DFT results

With r²SCAN+rVV10 with HSE06 band edges, we obtain for P63/mmc Sr(0001) on P63/mmc MoSe2(0001) (remark: this method failed a lab check: a barrier's change between two metals on one substrate) a Φ_Bn of 0.436 eV and a Φ_Bp of 0.965 eV.

Calculations on Pm-3m CsPbF3(110) on I4/mmm Ca4Sb2O(001), fit 2 with r²SCAN+rVV10 yield an ideal work of separation (W_sep) of 0.648 J/m2, a minimum distance across the interface d_min of 2.19 angstrom and an interfacial dipole of -1.10 eV.

With r²SCAN+rVV10 with HSE06 band edges, we obtain for AlB2-type YSi₂ (10-10)/antifluorite K₂Te (110) (remark: this method failed a lab check: a barrier's change between two metals on one substrate) a Φ_Bn of 1.16 eV and a Φ_Bp of 1.63 eV.

With r²SCAN+rVV10 with HSE06 band edges, we obtain for bcc Na (111)/trigonal HfSe₂ (0001) (remark: this method failed a lab check: a barrier's change between two metals on one substrate) a Φ_Bn of 0.147 eV and a Φ_Bp of 0.852 eV.

Calculations on cubic CoSi₂ (110)/cubic CdTe (110) with r²SCAN+rVV10 with HSE06 band edges (remark: this method failed a lab check: a barrier's change between two metals on one substrate) yield a Φ_Bn of 0.401 eV and a Φ_Bp of 0.890 eV.

With r²SCAN+rVV10, we obtain for Fm-3m TaN(100) on F-43m ScPtSb(110), fit 2 (remark: this method failed a lab check: work of separation) an ideal work of separation (W_sep) of 1.97 J/m2.

Calculations on the Ga₀.₈₁₂₅In₀.₁₈₇₅As–Al₀.₀₆₂₅Ga₀.₉₃₇₅As₀.₆₂₅P₀.₃₇₅ heterointerface, strained to GaAs (001) with HSE06 + spin-orbit coupling yield a CBO (Al0.0625Ga0.9375As0.625P0.375 relative to Ga0.8125In0.1875As) of 0.413 eV, a VBO (Ga0.8125In0.1875As relative to Al0.0625Ga0.9375As0.625P0.375) of 0.222 eV, a calculated E_g(Ga0.8125In0.1875As) of 1.03 eV and a calculated E_g(Al₀.₀₆₂₅Ga₀.₉₃₇₅As₀.₆₂₅P₀.₃₇₅) of 1.67 eV.

With r²SCAN+rVV10, we obtain for Pm-3m MgPd(110) on P4/mmm CoPt(001), fit 4 an ideal work of separation (W_sep) of 3.51 J/m2, a minimum distance across the interface d_min of 2.64 angstrom and a ΔΦ (MgPd relative to CoPt) of -1.10 eV.

With r²SCAN+rVV10, we obtain for chalcopyrite CaGeN₂ (001) with a half-Heusler LiZnP (110) overlayer an ideal work of separation (W_sep) of 1.22 J/m2, a minimum distance across the interface d_min of 1.73 angstrom and an interfacial dipole of 0.622 eV.

With DFT-HSE06, we obtain for Cs2GeO2Se [P21/m] a calculated smallest direct gap of 3.27 eV and a bandgap calculated with spin–orbit coupling (SOC) of 3.24 eV.

Calculations on Sr-ended SrHfO₃ (010) with an Ir (111) overlayer with r²SCAN+rVV10 yield a metal–substrate distance of 2.36 angstrom.

With r²SCAN+rVV10 with HSE06 band edges, we obtain for a bilayer with BN on top of MgPSe₃ (remark: this method failed a lab check: barrier for holes) a VBO (MgPSe₃ relative to BN) of 0.116 eV.

Calculations on tetragonal Bi₂OS₂ (001) with an antifluorite Rh₂P (100) overlayer with r²SCAN+rVV10 (remark: this method failed a lab check: work of separation) yield an ideal work of separation (W_sep) of 2.36 J/m2.

With r²SCAN+rVV10 with HSE06 band edges, we obtain for bcc W (111)/orthorhombic Sb₂S₃ (100) (remark: this method failed a lab check: a barrier's change between two metals on one substrate) a Φ_Bn of 0.769 eV and a Φ_Bp of 1.02 eV.

With r²SCAN+rVV10, we obtain for F-43m AlAs(110) on P63/mmc WSe2(0001), fit 2 an ideal work of separation (W_sep) of 0.244 J/m2, a minimum distance across the interface d_min of 3.52 angstrom and an interfacial dipole of 0.0199 eV.

Calculations on D022 NbGa₃ (101)/cubic Ca₃SnO (100) with r²SCAN+rVV10 with HSE06 band edges (remark: this method failed a lab check: a barrier's change between two metals on one substrate) yield a Φ_Bn of 0.681 eV and a Φ_Bp of -0.440 eV.